First-principles data

We ran HSE06 on Rb2Li3F5 (Ibam) and found that its calculated band gap is 7.58 eV.
When the lithium technetium oxide Li7TcO6 (R3) is calculated with HSE06, the calculated band gap is 1.36 eV.
We ran HSE06 on the sodium nickel ruthenium oxide Na4NiRuO6 (C2) and found that its calculated band gap is 2.04 eV.
When BaY2CoO5 (Pnma) is calculated with HSE06, the calculated band gap is 3.66 eV.